GaN (P63mc), Ge on Ga's site at the inversion domain boundary of the type IDB* on (10-10), charge +1 by r2SCAN (remark: not checked against measurements) -> segregation energy at the site closest to the fault plane (negative = bound) 0.035 eV, segregation energy at the lowest-energy site near the fault (negative = bound) -0.104 eV
β-Si3N4(0001) with 6.0 NH2 and 6.0 NH per nm², Br atom (bonded to Br, and to N of the surface; accepting an H bond from N) of intact adsorbed Br2, coverage 0.67 per nm² by HSE06 ΔSCF on r2SCAN+rVV10 geometries (remark: not checked against measurements; less sure, as electrons probably drifted into a level that the hole pulls down) -> ΔEB(Br 3d5/2) relative to Br-bound Br in Br2 gas -3.45 eV
Y3Al5O12 garnet, Y-site B (BY) by DD-RSH-CAM (remark: the carriers may be the host's own; a charge may not be stable) -> lowest stable net charge -2 e
CH3N(CH3)CH2CH adsorbate on a Ni/Si-terminated NiSi(010) slab (bulk axes b < a < c) by rev-vdW-DF2 (remark: this method missed its lab check) -> ΔEf (vs. CH4(g), NH3(g), H2(g)) 2.44 eV
SiO2 on Si(001) under 1.5% biaxial tension, O atom (bonded to 2 Si at 1.60 Å with an angle of 149°; 5.2 Å into the amorphous SiO2 from the interface) in a stack by HSE06 (remark: one small model of the interface) -> ground-state IAO charge of O -0.93 e
Si(001)-(2×1), bare except at the reaction site, reaction Si2H5* → SiH2* + SiH3* (decomposition of an adsorbed fragment; the group's SiH3 moves to a surface Si atom that is three or more bonds from its site, and its Si atom bonds to a surface Si atom that is bonded to its site) at neighbouring atoms of two dimers in one row (Si-Si2H5 and Si-H), surface supercell of 2.36 nm² by HSE06-D3(BJ)//r2SCAN+rVV10 (remark: not checked against measurements; a bare dimer is flat rather than buckled in some state; its electronic state is in doubt) -> reaction energy to the product, at the best site found -1.02 eV
fcc Rh by r2SCAN (remark: not checked against measurements) -> electron-phonon mass enhancement parameter λ 0.413, transport electron-phonon coupling constant λtr 0.442, ωln (log-averaged phonon frequency) 21.2 meV [experimental value: electron–phonon coupling constant 0.27 (empirical, from tunnelling, Tc and specific heat)]
bare Ru(0001) surface, intact adsorbed SiMe3F, surface coverage 0.99 nm⁻² by r2SCAN on r2SCAN+rVV10 geometries (remark: at best metastable, as a reacted form is lower) -> WF after adsorption 4.04 eV
amorphous InGaZnO4, Zn atom (bonded to 4 O; to 5 O without the defect; 2.77 Å from the defect) at an O vacancy holding two H (charge +2; as one H on metal and a hydroxyl; the missing O was bonded to 3 In and 1 Ga; nearest metals In at 2.1 Å, In at 2.2 Å, Ga at 2.3 Å, In at 2.4 Å and Ga at 3.4 Å) by r2SCAN (remark: such values missed their lab check; a learned potential made the glass) -> ⁶⁷Zn quadrupole coupling constant (C_Q) -17.8 MHz, η (EFG) 0.89
amorphous SiO2 with 4.1 OH groups per square nanometer, reaction O-SiHMe2* + H2O → O-SiMe2(OH)* + H2 (co-reactant's ligand exchange; following O-H* + SiH2Me2 → O-SiHMe2* + H2; the grafted Si is bonded to one O of the surface), surface supercell of 1.45 nm² by transition-state theory on r2SCAN+rVV10 (remark: this method missed its lab check on barriers; one patch of a glass that a learned potential made) -> log10 of the rate constant in s⁻¹ from the adsorbed state at 300 °C 0.8, log10 of the rate constant in s⁻¹ from the adsorbed state at 400 °C 2.2
otherwise pristine Si(001)-2×1 surface except for one C atom located just underneath the site, reaction H* + H* → H2(g) (recombinative desorption) at neighbouring atoms of two dimers in one row (Si-H and Si-H), surface supercell of 2.36 nm² by r2SCAN+rVV10 (remark: a bare dimer is flat rather than buckled in some state) -> ZPE correction to Ea -0.15 eV
bare, unpassivated (110) NiAl, O atom (bonded to C and Si, and to Al of the surface; O-C 1.45 Å, O-Si 1.74 Å, O-surface Al 2.07 Å) of intact adsorbed Si(OEt)4, surface coverage 1.08 nm⁻² by PBEsol ΔSCF on r2SCAN+rVV10 geometries (remark: its lab check passed, but had no case like this; partly dissociated, with a bond stretched by over 18%) -> Fermi-referenced O 1s XPS binding energy calibrated to a single measured peak 532.61 eV
a free-standing (010) film of 2 cation layers cut from polar orthorhombic (Pca21) Hf0.5Zr0.5O2, polar axis c, Hf and Zr in alternate planes, with 2 H2O taken up on each face per 27 Å² cell by r2SCAN on r2SCAN+rVV10 geometries (remark: not checked against measurements) -> E_form from bulk monoclinic P21/c and free molecular H2O at 0 K -52.6 meV per cation, polymorph energy of the bulk from which the slab was cut, measured from the monoclinic (P21/c) bulk 54.6 meV per cation
an isolated pair of neutral Cr and Y atoms, lowest electronic state found by scalar-relativistic r2SCAN -> ΔE from the lowest to the next-lowest electronic configuration found at R = 0.25 Å 0.92 eV, ΔE from the lowest to the next-lowest electronic configuration found at R = 0.3 Å 0.18 eV, ΔE from the lowest to the next-lowest electronic configuration found at R = 0.35 Å 0.70 eV, ΔE from the lowest to the next-lowest electronic configuration found at R = 0.45 Å 0.40 eV, ΔE from the lowest to the next-lowest electronic configuration found at R = 1 Å 0.13 eV, ΔE from the lowest to the next-lowest electronic configuration found at R = 1.1 Å 0.66 eV
t-Hf0.5Zr0.5O2:Y (P42/nmc) with 12.5% Y on the cation sublattice and 3.12% charge-compensating V_O on the O sublattice, lattice-matched to the polar phase's (111) plane under +2% biaxial strain, own minimum-energy orientation, cation disorder from a single Hf14Zr14Y4O62 SQS by r2SCAN+rVV10 (remark: the tetragonal cell is distorted, and is tetragonal only on average) -> average transverse effective charge Z*T of Y 3.95 e, average transverse effective charge Z*T of Hf 5.16 e, average transverse effective charge Z*T of Zr 5.28 e, average transverse effective charge Z*T of O -2.61 e
the first transition state in the aqueous cleavage of the Ge-H bond of Ge(GeH3)(OH)2-H (a cluster model of germanium) by OH⁻, 3 further explicit waters, etchant at 1 mol/L, associative path; at this point: Ge-O forms by ωB97M-V/SMD//B3LYP-D4 -> Wiberg bond order between the central Ge and the leaving H 0.90, intrinsic atomic orbital (IAO) charge on the Ge center 1.05 e, leaving-hydrogen IAO charge -0.12 e, Wiberg bond index of the forming Ge–O bond 0.10
bare, unpassivated (110) RuAl, surface Ru atom (bonded to 6 Al and 4 Ru, and to 2 C and Co of the adsorbate; 0.2 Å above the adsorbate-free surface's top heavy atom) beside intact adsorbed Co(CO)3(NO), surface coverage 1.00 nm⁻² by RPBE ΔSCF on r2SCAN+rVV10 geometries (remark: its lab check passed, but had no case like this; at best metastable, as a reacted form is lower) -> Ru 3d5/2 core-level shift with respect to the substrate line 0.60 eV
Ge(100)-(2×1), with one OH and one H on each dimer, and every OH on the same side of the row, band of the antisymmetric Mo-O stretch of O bonded to Mo (mixed with the bend of OH bonded to Ge; one mode per cell) at the reacting site after the step O-H* + MoO2Cl2 → O-MoO2Cl* + HCl, 1.3 nm² cell by r2SCAN+rVV10 (remark: not checked against measurements; this method's intensities are noisy on Si and Ge, and weak ones by twofold or more; the product may have lower forms) -> IIR per cell (E ⊥ surface) 120 km/mol
layered hexagonal (held flat) Al0.75Sc0.25N with B on 8.33% of the cation sites, clamped to the wurtzite phase's (0001) plane at -1% biaxial strain, one quasi-random Al32Sc12B4N48 cell by r2SCAN+rVV10 (remark: not checked against measurements) -> lattice parameter a 3.174 Å, c-axis length 4.618 Å
amorphous GaZnO_x (Ga/Zn = 1/2), O atom (bonded to 1 Ga and 2 Zn at 1.82 to 1.93 Å), defect-free quenched configuration #2 by r2SCAN (remark: such values missed their lab check; a learned potential made the glass; the sign means little, as η is near 1) -> ¹⁷O QCC (C_Q) 4.44 MHz, η (EFG) 0.97
substitutional N at the O site in a-InGaZnO with In:Ga:Zn = 4:1:1, fourfold O site in the pristine host with Zn at 2.02 Å and In at 2.16, 2.16 and 2.39 Å, EF = EC, ½N2 and ½O2 as references by DD-PBE0 (remark: a learned potential made the glass; not checked against measurements, and a related check on crystals missed; one site in one model) -> defect formation energy, q = +1 5.82 eV, defect formation energy, q = -1 3.81 eV
Ta(N(CH3)2)5 on Si-terminated TaSi2(10-12) by RPBE//rev-vdW-DF2 (remark: the same calculation in rev-vdW-DF2 missed its lab check) -> E_ads (negative if bound) 0.63 eV, formation energy relative to Ta(s), CH4(g), NH3(g) and H2(g) 12.06 eV
surface reaction AlH3(N(CH3)3)(ads) → AlH3(ads) + N(CH3)3(ads) on Cu(111) by RPBE//rev-vdW-DF2 (remark: this method puts whole depositions too far uphill) -> reaction energy with each species adsorbed separately 0.61 eV
polar Pca2₁ phase of Hf0.5Zr0.5O2 with 6.25 cat.% Fe and compensating vacancies on 1.56% of O sites, stress-free, one SQS (Hf15Zr15Fe2O63), homogeneous switching, polar layers become spacers and spacers become polar by HSE06 on r2SCAN+rVV10 geometries (remark: another path to the same state is lower) -> computed band gap (at the transition state) 4.00 eV
amorphous HfO2/amorphous In3GaZn2O8 heterostructure, O atom (bonded to 1 Zn at 1.96 Å and 3 In at 2.12 to 2.37 Å; 6.4 Å into the amorphous In3GaZn2O8 from the interface) in a stack by HSE06 ΔSCF (remark: atoms' shifts narrowly missed their lab check; one small model of the interface) -> ΔBE(O 1s) vs. the amorphous In3GaZn2O8 interior mean -0.08 eV
amorphous In-Ga-Zn oxide (In:Ga:Zn = 2:1:3), Zn atom (bonded to 4 O; to 5 O without the defect; 3.66 Å from the defect) at interstitial H (charge +1; as a hydroxyl; nearest metals Zn at 2.3 Å, In at 2.3 Å, Zn at 2.4 Å, Ga at 2.7 Å and Zn at 3.0 Å) by r2SCAN (remark: such values missed their lab check; a learned potential made the glass) -> ⁶⁷Zn quadrupole coupling constant (C_Q) -18.9 MHz, η (EFG) 0.47
In substituting for Ga at the 180° domain wall on (10-10) in wurtzite GaN, inversion domain boundary of zigzag IDB* type, charge state 0, wall area per defect 99 Å², wall advancing as a flat plane by r2SCAN+rVV10 (remark: not checked against measurements) -> Ea for the wall step through the defect, easier direction 3.564 eV, Ea for the wall step through the defect, harder direction 3.647 eV, overall migration barrier of the domain wall past the defect in the easier direction 3.665 eV, highest overall energy barrier for domain-wall motion past the defect in the harder direction 3.672 eV, domain-wall motion barrier without the defect, for the same wall area 3.439 eV
Sn on Ga's site with added H near the interface of amorphous HfO2 on amorphous InGa3Zn2O8, 2.6 Å into the amorphous InGa3Zn2O8 from interface 1 by r2SCAN (remark: one site in one model; this method missed its lab check) -> oxygen-hydrogen bond length, charge state +2 0.975 Å, harmonic-approximation O-H stretch wavenumber ν̃ at q = +2 3572 cm⁻¹, fundamental O-H stretch frequency (anharmonic), charge state +2 3368 cm⁻¹, harmonic ν(O-D) at q = +2 2601 cm⁻¹, anharmonic stretch wavenumber of the O-D bond, charge +2 2492 cm⁻¹
an isolated pair of neutral C and Ni atoms, lowest electronic state found by scalar-relativistic r2SCAN -> energy of the highest occupied orbital at an internuclear distance of 0.35 Å -6.09 eV, energy of the highest occupied orbital at an internuclear distance of 0.4 Å -5.90 eV, energy of the highest occupied orbital at an internuclear distance of 0.45 Å -5.80 eV, energy of the highest occupied orbital at an internuclear distance of 0.5 Å -5.48 eV, energy of the highest occupied orbital at an internuclear distance of 0.6 Å -4.16 eV, energy of the highest occupied orbital at an internuclear distance of 0.7 Å -4.02 eV
amorphous HfO2 surface bearing 6.7 OH groups per nm², reaction O-[C3H9Si]* + HfCl4 → O-HfCl3* + [C3H9Si]Cl at a full inhibitor layer of (dimethylamino)trimethylsilane (bound by SiMe3(NMe2) + H* → SiC3H9* + C2H7N; 2.5 per nm²), at a gas pressure of 10 Pa, in a 1.19 nm² simulation cell by transition-state theory on rev-vdW-DF2//r2SCAN+rVV10 (remark: not checked against measurements; one patch of a glass that a learned potential made; with estimated vibrations) -> log10 of the rate constant from the adsorbed state in s⁻¹ at 250 °C 3.2
gaseous TiCl3(OiPr), name: trichloro(isopropoxo)titanium by B2GP-PLYP-D3(BJ)//ωB97X-D3(BJ) (remark: not checked against measurements) -> vertical first electron affinity 1.26 eV, EA_ad 1.94 eV, vertical photodetachment energy of the anion 2.46 eV
PF3⁻ formation from RuH2(PF3)3 by gas-phase DEA with loss of neutral RuH2(PF3)2 by PBE0-D3(BJ)//ωB97X-D3(BJ) (remark: not checked against measurements) -> thermochemical onset at 0 K 2.10 eV